Simulation summary

compound & symmetry & method & mean atomic volume [Å³/atom] \\
\hline
monoclinic ordered Zr$_{0.5}$Hf$_{0.5}$S$_{1.5}$Te$_{0.5}$ & Cm, #8 & r2SCAN+D3(BJ) & 25.0 \\
monoclinic PdCo$_{4}$Mn & P2/m, #10 & SevenNet-l3i5 (machine-learned potential) & 12.1 \\
triclinic ordered Rb$_{0.5}$K$_{0.5}$AgCl$_{3}$ & P$\bar{1}$, #2 & r²SCAN & 28.6 \\
PbTi2O5 & Pmmn & r²SCAN & 13.7 \\
Hf2Cu2SnSiP2 & P-4m2 & SevenNet-0 (machine-learned potential) & 16.2 \\
Ba2Ge2As3P & C2 & PBEsol+D3(BJ) & 26.2 \\
trigonal ordered CaCu$_{2}$Si$_{0.5}$Ge$_{0.5}$ & P$\bar{3}$m1, #164 & r²SCAN & 18.1 \\
Ba2TeSeS2 & Pm & rev-vdW-DF2 & 31.4 \\